ZrTi2NiSi4 in Pm by HSE06 => electronic DOS in a window of about ±0.4 eV centered on the Fermi energy 0.385 states/eV per atom
Al4Hf2ZrC6 in R3m by vdW-DF3-opt1 => electronic DOS in a window of about ±0.4 eV centered on the Fermi energy 0.134 states/eV per atom
Nb10Mo (001) in C2/m, d_slab = 12.3 Å by PBEsol => γ_surf 2.65 J m-2
Ni5Si in P-62m by LDA (remark: doubtful: it includes the strain energy of another functional's geometry) => formation energy from the elements -0.30 eV per atom
Ca2AsI in R-3m, (11-20) surface, 8.7 Å film by HSE06 => γ_surf 0.68 J m-2
NbCrPt6 in P4/mmm, vanadium on the chromium site, 1 in every 4 substituted by PBEsol => electronic DOS in a window of about ±0.4 eV centered on the Fermi energy 0.797 states/eV per atom, spin polarization P close to the Fermi level 55.22 %, total magnetization of the cell 12.47 Bohr magnetons, highest spin magnetic moment among all atomic sites 3.324 Bohr magnetons
MgCdSn8Te10 in P4/m by SOGGA => energy relative to the composition-weighted average of CdSn4Te5 and MgSn4Te5 in their I4/m forms 0.363 meV atom⁻¹
HgZn2SSe2 in Imm2 by PET-OMat-S (machine-learned potential) => formation energy from the elements -0.53 eV per atom